Formula	System	Functional	Remark	log10(k_des/s⁻¹) for molecular desorption at 150 °C
methyl-functionalized amorphous SiO₂ (model of SiOCH) with 2.8 Si-CH₃/nm² and 1.4 OH/nm²	dicarbonyl(cyclopentadienyl)cobalt adsorbed on a full inhibitor layer of bis(dimethylamino)dimethylsilane (bound by SiMe2(NMe2)2 + H* → SiC4H12N* + C2H7N; 0.7 per nm²), surface cell area 1.45 nm²	transition-state theory on rev-vdW-DF2//r2SCAN+rVV10	not checked against measurements; one patch of a glass that a learned potential made; the slab may have a lower form; with estimated vibrations	12.5